* beta-silicon nitride (P63/m, hexagonal), (P_{Si}–O_{i}) defect complex, charge -1, Cs symmetry, local vibrational mode: the highest of 2 found about its light atoms, mainly a stretch of P-O: HSE06 at r2SCAN's lattice (remark: may lie within the host's longitudinal optical band) harmonic frequency ω 1195 cm-1
* bare Cu(111), inhibitor layer of 1,3-diisopropylimidazol-2-ylidene (bound by IiPr → IiPr*), 1.48 nm² cell, 0.7 molecules per nm²: r2SCAN+rVV10 work function Φ 3.52 eV
* a free-standing (101) film of 8 cation layers cut from polar orthorhombic (Pca21) Hf0.5Zr0.5O2, polar axis c, Hf and Zr in alternate planes, with 1 H2O taken up on each face and 1 × (H⁺ taken off on the positive face and H⁺ added on the negative face) per 37 Å² cell: r2SCAN+rVV10 (remark: the same calculation in HSE06 missed its lab check; sensitive to the arrangement of H; the k-mesh can miss a band edge) bulk-referenced ionization potential of the positively polarized surface 6.29 eV, ionization energy (IE) from the bulk VBM at the face with negative polarization charge 6.58 eV
* gas-phase reaction SO2Cl2 → SOCl2 + O: PBE0-D3(BJ) (remark: not checked against measurements) bond dissociation energy at 298 K (as an enthalpy) 390.9 kJ/mol, reaction entropy change at 298 K, 1 bar 157 J/(mol K)
* oxidation of the Si–Ge bond in the SiGe cluster model Si(GeH3)2F-GeH3 by HO2⁻ in water, 1 M etchant, +3 explicit H2O, multi-step oxidation: PBE0-D3(BJ)/SMD//B3LYP-D4 (remark: this method missed its lab check; the change with temperature is unreliable; rough, as its top isn't a saddle; ωB97M-V's barriers for Ge and SiGe are far above those from measured etch rates) log10 of the Eyring rate constant per bond (s⁻¹) at 80 °C and 1 M etchant 6.8
* single-atom W on a free-standing graphene monolayer with a C divacancy: HSE06+rVV10 on r2SCAN+rVV10 geometries (remark: not checked against measurements; assumes that the spin changes freely; leaving the opening costs more) energy barrier for passing through the monolayer from the landing site 1.37 eV
* amorphous InGaZnO4 (cooled at 3 K/ps), In atom (bonded to 5 O; 3.51 Å from the defect) at interstitial H (charge -1; as a hydroxyl; nearest metals In at 2.5 Å, In at 2.5 Å, In at 2.7 Å, Zn at 2.8 Å and Zn at 2.8 Å): r²SCAN (remark: not checked against measurements; a learned potential made the glass; it may ionize in a larger cell; metals trap two of the electrons, and in HSE06 such forms are almost never as stable as charge +1; includes a lasting rearrangement of the glass; without the cell's charged background, about 0.2 eV higher per unit of positive charge; with the core hole its sign may differ) initial-state In 1s core-level binding energy shift relative to the In average in the defect-free film 0.03 eV, In 1s binding energy shift without final-state effects, relative to the same atom in the absence of the defect 0.16 eV
* alpha-quartz silica, point defect N_{i}, charge 0, C1 symmetry, local vibrational mode: the only one, mainly a stretch of O-N: RPBE at r2SCAN's lattice (remark: its lab check passed, but had no case like this; may lie within the host's longitudinal optical band) harmonic frequency ω 1252 cm-1